Simulation summary

Within SevenNet-l3i5 (machine-learned potential), tetragonal B2La2NiPtRh4 [I4/mmm] is found to have a bulk elastic modulus of 162 GPa.
Within SevenNet-0 (machine-learned potential), cubic CaF6Pd [Fm-3m] is found to have a bulk elastic modulus of 54 GPa.
Lu2MnCo2 [Immm] was studied in MACE-MPA-0 (machine-learned potential), where its bulk elastic modulus equals 98 GPa.
orthorhombic InMg2N4Sb [Pmn21] was studied in PBEsol, where its bulk elastic modulus equals 126 GPa.
half-Heusler HfPbPt [F-43m] was studied in PET-OMat-S (machine-learned potential), where its bulk elastic modulus equals 123 GPa.
Within PET-OMat-S (machine-learned potential), tetragonal ordered Ta0.5Nb0.5Ni2Al3 [I4/mmm] is found to have a bulk elastic modulus of 157 GPa.
Within PBEsol, cubic CuNi4Y [F-43m] is found to have a bulk elastic modulus of 161 GPa.
Within PBEsol, trigonal AlFLi2O2 [P-3m1] is found to have a bulk elastic modulus of 124 GPa.
tetragonal AlHfIn2 [I-4m2] was studied in HSE06, where its bulk elastic modulus equals 94 GPa.
Within PBEsol, tetragonal F4Tl2V [I4/mmm] is found to have a bulk elastic modulus of 47 GPa.
hexagonal Ag3LaZn2 [P6/mmm] was studied in SevenNet-0 (machine-learned potential), where its bulk elastic modulus equals 77 GPa.
Within HSE06, AgZn5 [P-62m] is found to have a bulk elastic modulus of 84 GPa.